{"formula": "Zn2CrV3O8 (zinc chromium vanadium oxide)", "sg": "R-3", "xc": "r2SCAN+U", "11 component of the elastic stiffness tensor in Voigt notation [GPa]": 298, "12 component of the elastic stiffness tensor in Voigt notation [GPa]": 146, "13 component of the elastic stiffness tensor in Voigt notation [GPa]": 134, "33 component of the elastic stiffness tensor in Voigt notation [GPa]": 299, "44 component of the elastic stiffness tensor in Voigt notation [GPa]": 64.5, "14 component of the elastic stiffness tensor in Voigt notation [GPa]": 12.7}
{"formula": "BaCu2P2Se6", "sg": "P-1", "xc": "r2SCAN+rVV10", "11 component of the elastic stiffness tensor in Voigt notation [GPa]": 42.2, "12 component of the elastic stiffness tensor in Voigt notation [GPa]": 13.5, "13 component of the elastic stiffness tensor in Voigt notation [GPa]": 14.7, "22 component of the elastic stiffness tensor in Voigt notation [GPa]": 93.7, "23 component of the elastic stiffness tensor in Voigt notation [GPa]": 25.0, "33 component of the elastic stiffness tensor in Voigt notation [GPa]": 44.0}